Calculated properties

| crystal | case | theory | remark | core-level C 1s binding energy (from the vacuum level of the adsorbate-free surface, calibrated to one measured line) [eV] |
|---|---|---|---|---|
| α-cristobalite SiO2(101) with 4.9 Q³ silanols/nm² | C atom (in C2H6GaN; bonded to 3 H and N; one of 2 alike) of the adsorbed product of the step O-Ga(NMe2)2* + H → O-Ga(NMe2)* + HNMe2 (earlier: Ga(NMe2)3 monomer binds at O-H and loses NMe2 as HNMe2), 0.61 nm⁻² coverage | r2SCAN ΔSCF on r2SCAN+rVV10 geometries | its lab check passed, but had no case like this; the product may have lower forms | 291.23 |
| chlorinated α-Al2O3(0001), with 5.1 terminal Cl and 5.1 bridging OH per nm² | C atom (in C9H24HfN3; bonded to 3 H and N; one of 3 alike) of the adsorbed product of the step O-H* + Hf(NEtMe)4 → O-Hf(NEtMe)3* + HNEtMe, coverage 0.73 per nm² | HSE06 ΔSCF on r2SCAN+rVV10 geometries | its lab check passed, but had no case like this; the product may have lower forms | 292.22 |
| fluorinated m-HfO2(-111) slab with 18.3 F atoms per nm² of surface | C atom (bonded to 3 H and C; one of 4 alike) of intact adsorbed SiH3(NiPr2), 0.76 nm⁻² coverage | HSE06 ΔSCF on r2SCAN+rVV10 geometries | its lab check passed, but had no case like this; the surface is metastable, as it has a lower form; a bond of the surface opens | 290.08 |